Computed values

Within rSCAN, MgCd2Sn in P4/mmm is found to have a formation energy per atom of 0.0 eV/atom.
Within rev-vdW-DF2, B6Sb5P in P31m (+1.5% shear strain between [11-20] and [0001]) is found to have a calculated smallest direct gap of 1.147 eV.